Calculated properties

crystal	symmetry	system	theory	cell volume per atom [Å3/atom]
GaAlNAs	Pmm2	-2% uniaxial strain along [001]	PET-OMAD-S (machine-learned potential)	15.9
HfO₉Sr₃Ti₂	Cmmm	-	MACE-MPA-0 (machine-learned potential)	12.9